| Formula | Space group | System | Method | Remark | Result |
|---|---|---|---|---|---|
| Ba2ZnMoO6 | R-3m, no. 166 | - | r²SCAN | - | atomic volume 13.8 Å3/atom |
| Li2FeGe | F-43m, no. 216 | - | r²SCAN | - | net magnetic moment μ 0.00 μB/atom |
| Li4Fe4GeAs3 | P4mm, no. 99 | - | r²SCAN | - | mass density 4.93 g/cm³; formation energy with respect to competing phases 49 meV/atom; cohesive energy 3.53 eV atom⁻¹; electronic DOS g(E_F) 0.25 per eV per atom |
| MgNi2Pd9Te2 | P4/mmm | - | GGA-PBEsol | - | net magnetic moment μ 0.00 μB/atom |
| Ga3C | P-1, no. 2 | - | r²SCAN | - | heat of formation 0.04 eV atom⁻¹ |
| RuVO4 | I41md, no. 109 | - | r2SCAN+U | - | mass density 5.88 g/cm³; electronic DOS g(E_F) 0.081 per eV per atom |
| ilmenite NaNbO3 | - | - | G₀W₀@r2SCAN, before the exciton | - | calculated G₀W₀ quasiparticle gap (excitonic effects neglected) 6.34 eV |
| double perovskite Sr2ErRuO6 | - | - | HSE | 4f levels left out | calculated E_g (direct) 2.52 eV |
| W3Ni | Cmmm, no. 65 | - | r²SCAN | - | atomic volume 14.6 Å3/atom |
| SrFe5Ni4Si4 | I4/mcm, no. 140 | - | r²SCAN | - | bulk modulus B_0 144 GPa |
| ordered In0.6Ga0.4Sb | C2, no. 5 | - | r2SCAN+rVV10 | - | mass density 5.67 g/cm³; formation energy with respect to competing phases 6 meV/atom; cohesive energy 3.00 eV atom⁻¹ |
| FeMoF6 (121) | Imma, no. 74 | - | r2SCAN+U | - | γ_surf 0.54 J m-2 |
| SrY2BiSe6 | P21/c, no. 14 | - | r²SCAN | - | net magnetic moment μ 0.00 μB/atom |
| MnGa3O6 | Ibca, no. 73 | - | r2SCAN+U | - | atomic volume 10.1 Å3/atom |
| LiGaSe2 | Pna21 | (100) surface | r²SCAN | - | γ_surf 0.44 J m-2 |
| Fe2Ge | Pbcm, no. 57 | - | r²SCAN | - | atomic volume 12.7 Å3/atom |